First-principles data

TaWS2Te2 in P3m1 | optB88-vdW (remark: doubtful: the average over energy may be far from the value at the Fermi level itself, and can even change the other way) | density of states within about 0.4 eV of the Fermi energy: 0.491 states/eV per atom
hexagonal BaBiLi in P63/mmc | vdW-DF-cx | Debye temperature from elastic wave velocities: 203.4 K
triclinic As4Zr7 in P-1, phosphorus substitutional on arsenic (P_As) (site 4 of 4), 1 in 16 | PBEsol | density of states within about 0.4 eV of the Fermi energy: 0.705 states/eV per atom
tetragonal CuGa5Ti4 (110) surface in P4/m, 13.1 Å film | r²SCAN+SOC (remark: doubtful: it includes the strain energy of another functional's geometry) | surface energy σ: 2.11 J m⁻²
orthorhombic BaHgSe2 in Pmc21, cadmium substitutional on mercury (Cd_Hg) (3-fold site), 6.25% Cd | HSE06 | a: 4.403 angstrom | cell parameter along the b axis: 15.05 angstrom | unit cell dimension c: 7.688 angstrom | average distance from the impurity site to the 3 nearest atoms: 2.633 angstrom | atomic volume change ΔΩ/Ω_0: -0.046 %
BaRu2Ge2 in Fddd, (010) surface, 10.5 Å film | PBEsol | surface energy σ: 1.62 J m⁻²
Ta4Al2CN in P-3m1, P substituting for N, 1 in 4 | WC (remark: doubtful: it includes the strain energy of another functional's geometry) | substitutional energy: 3.25 eV
rhombohedral CdSe2Te2Zn3 in R3m, neutral tellurium-on-cadmium antisite defect (Te_Cd), 32-atom cell, from the pure elements | r²SCAN-L (remark: doubtful: it includes the strain energy of another functional's geometry) | defect formation enthalpy ΔH_f: 2.83 eV